{"formula": "rhombohedral MoO₁₂Sc₆(101̄1) slab", "sg": "R3̄", "case": "terminated by 2 O over Sc", "xc": "r²SCAN", "calculated Eg,surf [eV]": 2.22}
{"formula": "zinc-blende BN", "case": "Mg substitutional on B neighboring a B vacancy defect", "xc": "r²SCAN", "remark": "Mg_B–v_B can rearrange into a lower defect", "binding energy ((Mg_B–v_B)′ from Mg_B′ + v_B×, energy cost of separating the pair) [eV]": 0.03, "binding energy ((Mg_B–v_B)′′ from Mg_B′ + v_B′, energy cost of separating the pair) [eV]": -0.27, "binding energy ((Mg_B–v_B)′′′ from Mg_B′ + v_B′′, energy cost of separating the pair) [eV]": -0.26}
{"formula": "CdₓMg₁₋ₓSe (x = 0.486)", "sg": "F4̄3m", "case": "substitutionally disordered alloy", "xc": "r2SCAN+rVV10", "mean Cd–Se NN distance [Å]": 2.64, "mean Mg–Se NN distance [Å]": 2.57}
{"formula": "orthorhombic GeS₂", "sg": "Fdd2", "case": "F substitutional on S, Wyck. 16b, frac. coords. 0.09 0.27 0.41", "xc": "r2SCAN+rVV10 with HSE06 band edges", "(0/+) donor level above the valence band [eV]": 1.79, "(0/+) donor level below the conduction band [eV]": 1.74, "(−/0) acceptor level above the valence band [eV]": 2.21, "(−/0) acceptor level below the conduction band [eV]": 1.32}